Computed values

[BEEF-vdW on rev-vdW-DF2 geometries] bare hexagonal La2O3(0001), ordered monolayer of the sulfonic acid C6H6O3S (R-SO3H → RSO3* + H*, R = phenyl, H* on a surface anion), 4.99 molecules per nm², 2 per cell (remark: this kind of calculation missed its lab check; such changes were mostly too negative; includes a rearrangement of the surface): ΔΦ (vacuum level shift, no band bending) = -1.24 eV